Simulation summary

- amorphous InGaZnO4 of low density (4.75 g/cm³), Ga atom (neighbours O at 1.84, 1.85, 1.86 and 1.95 Å; nearest metal Ga at 3.20 Å; 1.86 Å from the defect) at an O vacancy (charge +2; the missing O was bonded to 1 In and 2 Ga; nearest metals Ga at 1.9 Å, Ga at 2.0 Å, In at 2.4 Å, Ga at 3.3 Å and Ga at 3.5 Å): DFT-r2SCAN (remark: such values missed their lab check; a learned potential made the glass) quadrupole coupling C_Q of ⁷¹Ga 18.0 MHz, field-gradient asymmetry η 0.53
- hydroxylated beta-Ga2O3 (010) surface with 5.8 terminal and 5.8 bridging OH groups per square nanometre, reaction O-GaMe2* + O → O-GaMe(CH2)* + OH (hydrogen abstraction by a radical; following O-H* + GaMe3 → O-GaMe2* + CH4; the grafted Ga is bonded to one O and one OH of the surface), surface cell area 1.37 nm²: ωB97M-V//r2SCAN+rVV10 (remark: not checked against measurements; its electronic state is in doubt) reaction energy (from the separated reactants to the adsorbed products, before desorption) -0.55 eV, desorption energy of the gaseous product 0.43 eV
- hydroxylated wurtzite ZnO(0001) with 5.6 bridging OH per nm², after replacing 0.9 OH per nm² by Cl, reaction OH(surface) + 1/2 Cl2(g) → Cl(surface) + 1/2 O2(g) + 1/2 H2(g), surface unit cell of 1.08 nm²: RPBE//r2SCAN+rVV10 (remark: not checked against measurements; a rebuilt layer, which a real surface needn't reach; the polar slab has an unscreened field) mean reaction energy (from zero up to this coverage) 0.33 eV
- 2H-AlN, Al-site vacancy, charge -1, spin 1, about Cs symmetry, nucleus: N with 3 Al at 1.79 to 1.82 Å, 3.37 Å from the atom with the most spin, mean of 2 alike: PBEsol on HSE06 geometries (remark: the sign means little, as η is near 1) quadrupole coupling eQVzz/h of ¹⁴N -0.64 MHz
- gaseous MgCl(OEt), name: chloro(ethoxo)magnesium: binary-encounter-Bethe (BEB) theory on Hartree-Fock orbitals with an ωB97M-V threshold (remark: not checked against measurements) total electron-impact ionization cross section at 70 eV 13.0 Å², total electron-impact ionization cross section at 100 eV 12.6 Å², total electron-impact ionization cross section at 200 eV 9.88 Å², total electron-impact ionization cross section at 500 eV 5.76 Å², total electron-impact ionization cross section at 1000 eV 3.48 Å²
- amorphous InGaZnO_x (In/Ga/Zn molar ratio 1/3/6), Zn atom (bonded to 3 O and 1 H; to 4 O without the defect; 1.69 Å from the defect) at interstitial H (charge -1; as H on metal; nearest metals Zn at 1.6 Å, Zn at 1.7 Å, Zn at 2.7 Å, Zn at 3.0 Å and Zn at 3.0 Å): LAK on r2SCAN geometries (remark: such values missed their lab check; a learned potential made the glass; usually not the lowest form at this charge; the sign means little, as η is near 1) quadrupole coupling C_Q of ⁶⁷Zn 22.9 MHz
- SnF4(001) surface, reaction Sn(acac)3* + F* + Sn(acac)2(g) → Sn(acac)4* + SnF(acac)(g) at a top Sn atom (originally bonded to 6 F), surface unit cell of 1.65 nm²: HSE06-D3(BJ)//r2SCAN+rVV10 (remark: not checked against measurements; a state is an ion pair, not a neutral adsorbed molecule; a state may be metastable; crowded by its periodic images) reaction energy of the ligand's uptake -0.08 eV
- the aqueous cleavage of the Ga-O bond of GaF2(H2O)-OGa(OH)2(H2O) (a cluster model of Ga2O3) by HF with H3O⁺, 3 further explicit waters, etchant at 1 mol/L, its parts already together, a path on which the metal first binds the new group: ωB97M-V/SMD//B3LYP-D4 (remark: this method missed its lab check; the metal has fewer neighbors than in many solids, so may react far more easily than its film; the metal may hold too few waters; ωB97M-V's barriers on metals are below measured ones; forms with a further bridge, which can be much lower, were left out) gas-phase electronic part of the Gibbs energy barrier at 25 °C 148.8 kJ/mol, continuum solvation part of the Gibbs energy barrier at 25 °C -101.5 kJ/mol, zero-point part of the Gibbs energy barrier at 25 °C -5.1 kJ/mol, thermal enthalpy part of the Gibbs energy barrier at 25 °C -0.2 kJ/mol, entropic (-TΔS) part of the Gibbs energy barrier at 25 °C -1.6 kJ/mol
- zinc-blende GaP (F-43m), H on P's site, charge +2, H relaxed off the site, no free-carrier scattering, 1e20 defects/cm³: HSE06 (partly with r2SCAN force constants) + T-matrix and Boltzmann transport (remark: the same calculation in r2SCAN missed its lab check on dopants that give free carriers; the defect's scattering is probably a little low; rough, as an atom is too loosely held to be harmonic) lattice thermal conductivity at 200 K 34.3 W/(m K), lattice thermal conductivity at 400 K 20.5 W/(m K), lattice thermal conductivity at 600 K 15.2 W/(m K)
- initially bare Si(100), with buckled dimers (p(2×2)), then modified (added HCl: 3.4 per nm²), recoil ejection of SiCl from the surface, kick along the outward normal to the group SiCl as a whole, which has 3 Si-Si bonds to the surface and whose Si lies 1.95 Å below the highest atom, 1.18 nm² cell at 0 K: HSE06 on r2SCAN geometries (remark: the same calculation in r2SCAN missed its lab check on differences between elements' cohesive energies) frozen-atom removal energy (to take neutral SiCl far away with every atom frozen) 6.34 eV
- the gas-phase dissociation GaMe(OSiH3)⁺ → GaMe + SiH3O⁺ (rearranged): ωB97M-V//ωB97X-D3(BJ) (remark: not checked against measurements) dissociation energy at 0 K 2.56 eV
- addition CrO2Cl2(g) + CH3OH(g) → CrO(CH3O)(OH)Cl2(g): CCSD(T)//ωB97X-D3(BJ) (remark: not checked against measurements; its basis overbinds saddles with such heavy atoms, so the barrier is probably too low) activation enthalpy at 298 K (from separated reactants, singlet path) 137.1 kJ/mol
- amorphous Ga-Zn oxide (Ga:Zn = 2:1), Ga atom (neighbours O at 1.87, 1.91, 1.95 and 2.01 Å; nearest metal Ga at 2.81 Å; 1.75 Å from the defect) with the most spin in its sphere at an O vacancy (charge +1; the missing O was bonded to 3 Ga; nearest metals Ga at 1.8 Å, Ga at 1.9 Å, Ga at 2.7 Å, Ga at 3.4 Å and Zn at 3.4 Å): LAK on r2SCAN geometries (remark: not checked against measurements; a learned potential made the glass; the isotropic part lacks core polarization; this form is never the stable one in HSE06) isotropic ⁶⁹Ga hyperfine coupling 1339 MHz, principal ⁶⁹Ga hyperfine value (smallest in size) 1294 MHz, principal ⁶⁹Ga hyperfine value (middle in size) 1296 MHz, principal ⁶⁹Ga hyperfine value (largest in size) 1428 MHz
- zb-AlN:Ga with Ga on 50% of cation sites, stress-free, Al24Ga24N48 SQS supercell, one configuration: HSE06 on r2SCAN+rVV10 geometries (remark: not checked against measurements) highest filled level relative to the wurtzite phase's (aligned at the anions) -0.05 eV, lowest empty level relative to the wurtzite phase's (aligned at the anions) -0.20 eV
- NbSi2 (P6222): PBEsol + defect scattering theory (remark: not checked against measurements; this defect holds the excess only below a site fraction of about 4e-08 at 400 °C) residual resistivity per at.% of excess Si (dilute limit, with Nb vacancy as the compensating defect) 111 μΩ cm
- reaction SiH3O(g) + e⁻ → Si(O)H2⁻(g) + H(g), parent molecule: siloxy radical: PBE0-D3(BJ)//ωB97X-D3(BJ) (remark: not checked against measurements) thermochemical threshold energy at 0 K 0.43 eV
- zinc-blende GaAs (F-43m), Cl on As's site, charge +2, no free-carrier scattering, 1e20 defects/cm³, 300 K, relaxation-time approximation: HSE06 (partly with r2SCAN force constants) + T-matrix and Boltzmann transport (remark: the same calculation in r2SCAN missed its lab check on dopants that give free carriers; the defect's scattering is probably a little low; rough, as a distortion around the defect is nearly unstable) phonon frequency (below which 50% of the heat is carried) 2.0 THz, phonon mean free path (below which 50% of the heat is carried) 49 nm
- H-covered Si(001)-2×1, with its top two layers of Ge, reaction H* + H* → H2(g) (recombinative desorption) at neighbouring atoms of two dimers in one row (Ge-H and Ge-H), 2.36 nm² cell: transition-state theory on rev-vdW-DF2//r2SCAN+rVV10 (remark: r2SCAN+rVV10 missed its lab check on barriers) log10 of the rate constant of crossing the barrier in s⁻¹ (400 °C) 4.7, log10 of the rate constant of crossing the barrier in s⁻¹ (600 °C) 7.0, log10 of the rate constant of crossing the barrier in s⁻¹ (800 °C) 8.5, log10 of the rate constant of crossing the barrier in s⁻¹ (1000 °C) 9.5
- CoCp(CO)2 adsorbed on β-Si3N4(0001) with 6.0 F and 6.0 NH per nm², 0.67 intact molecules per nm²: RPBE-D3//r2SCAN+rVV10 (remark: not checked against measurements) adsorption energy (negative if bound) -0.55 eV
- LiMgAuSn (F-43m), structure optimized with r2SCAN: DFT-HSE06 (remark: the lattice has imaginary phonons at 295 K in one or more functionals) ballistic conductance per area (across the (001) plane) 0.243 ×10¹⁵ S/m², ballistic conductance per area (across the (110) plane) 0.246 ×10¹⁵ S/m², ballistic conductance per area (across the (111) plane) 0.255 ×10¹⁵ S/m²
- a-HfO2 (6.7 OH/nm²), reaction [C4H10O3P]H* + Ru(EtCp)2 → [C4H10O3P]Ru(EtCp)* + EtCpH (Ru(EtCp)2 = bis(ethylcyclopentadienyl)ruthenium) at a full inhibitor layer of butylphosphonic acid (bound by BuPO3H2 + OH* → PC4H10O3* + H2O; 3.3 per nm²), surface cell area 1.19 nm², p = 10 Pa: transition-state theory on rev-vdW-DF2//r2SCAN+rVV10 (remark: not checked against measurements; from a constrained structure, not a true saddle; one patch of a glass that a learned potential made; with estimated vibrations) Arrhenius activation energy of the reaction from the adsorbed state (250 °C) 2.75 eV, log10 of the rate constant of the reaction from the adsorbed state in s⁻¹ (250 °C) -14.0, log10 of the reverse rate constant in s⁻¹ (250 °C) 3.9, log10 of the reaction probability per collision (250 °C) -26.5
- a Ge dangling bond (backed by three O) near the interface of GeO2 on Ge(001), 3.7 Å into the amorphous GeO2 from interface 2, total charge 0, reaction: Ge-H + H2O → Ge-OH + H2: DFT-r2SCAN (remark: one path at one site in one model; the products have a lower arrangement; not checked against measurements) reverse barrier 1.62 eV, reaction energy (final less initial state) 0.59 eV
- the product complex of the gas-phase ligand exchange RhCl3 + AlH(CH3)2 → RhHCl2 + Al(CH3)2Cl, singlet: r2SCAN-D4//ωB97X-D3(BJ) (remark: not checked against measurements; a ground state's spin is unsure) enthalpy at 298 K relative to the separated reactants -408.2 kJ/mol
- fragmentation of surface-bound CH2C(C)CH2 into surface-bound CH2CC and CH2 on the (001) face of beta-Mo2N terminated by molybdenum and nitrogen: r2SCAN+rVV10//rev-vdW-DF2 (remark: the same calculation in rev-vdW-DF2 missed its lab check; the program warned about an electronic state) activation barrier from the adsorbed reactant 1.64 eV